| Compound | Space group | Functional | Computed excess of the least direct gap over the band gap in mBJ [eV] |
|---|---|---|---|
| rhombohedral barium mercury oxide (BaHgO<sub>2</sub>) | R-3m | mBJ | 0.31 |
| spinel Y<sub>2</sub>MgTe<sub>4</sub> | - | mBJ | 0.00 |
| tetragonal zinc sulfide (Zn<sub>6</sub>S<sub>5</sub>) | I-4m2 | mBJ | 0.17 |
| triclinic zirconium tin oxide (Zr<sub>5</sub>Sn<sub>13</sub>O<sub>36</sub>) | P-1 | mBJ | 0.00 |